DFT results

r2SCAN + spin-orbit coupling gives C2H10AlN (space group P2_1/c) a valence spin splitting of 0.00 meV, a valence spin splitting coefficient α of 0.00 eV Å, a conduction spin splitting of 0.00 meV and a conduction spin splitting coefficient α of 0.00 eV Å.